crystal; functional; remark; nearest-neighbour Cl_ads–Ti_surf distance [angstrom]; nearest-neighbour Si_ads–Ti_surf distance [angstrom]; shortest bond from adsorbate Si to surface Si [angstrom]; nearest-neighbour C_ads–Si_surf distance [angstrom]; nearest-neighbour C_ads–Ti_surf distance [angstrom]; longest Cl–Si bond in the adsorbed species [angstrom]
cyclo[CH(SiCl2)CHCHCHCH] adsorbed on Si/Ti-terminated Ti5Si3(0001); rev-vdW-DF2; "the program warned about an electronic state; some starts fell apart, so it may be short-lived"; 2.39; 2.42; 2.72; 2.15; 2.31; 2.56